Calculated properties

Compound & Space group & Case & expt. & Method & Calculated energy band gap [eV] \\
\hline
BaCu$_{2}$S$_{2}$ & I4$_{1}$/amd, #141 & - & BaCu2S2 (phase not stated): band gap 2.3 eV & r²SCAN & 1.79 \\
B$_{2}$CdO$_{6}$Si & R$\bar{3}$, #148 & on the lattice of CdB2GeO6 & - & GW (G₀W₀@r2SCAN) & 6.10 \\
Sr5MgS6 & C2/m & +2.4% uniaxial strain along [010] & - & DD-r2SCANH & 4.29 \\
Mo$_{2}$Ta & Cmcm, #63 & - & - & optB88-vdW & 0.00 \\
HfN$_{4}$Zr$_{3}$ & Pmmm, #47 & - & - & HSE & 0.00 \\
CaCu$_{2}$S$_{2}$ & P$\bar{3}$m1, #164 & - & - & rSCAN & 1.54 \\
BaScCuSe3 & Cmcm & on the lattice of BaScCuS3 & - & HSE & 1.16 \\
γ-AlTi & P4/mmm, #123 & +3.6% shear strain between [001] and [110] & unstrained AlTi (phase not stated): band gap 0 eV (metallic, no gap) & PBEsol+DMFT & 0.00 \\
GeMoO$_{8}$Sc$_{2}$ & I$\bar{4}$, #82 & - & - & HSE & 3.76 \\
Au$_{2}$Cu$_{9}$Ga & P$\bar{3}$m1, #164 & - & - & GGA-PBEsol & 0.00 \\
Ag$_{3}$AlGa$_{2}$S$_{6}$ & P31m, #157 & - & - & HSE & 2.06 \\
Ag$_{2}$I$_{6}$Te & R$\bar{3}$, #148 & - & - & TM & 1.43 \\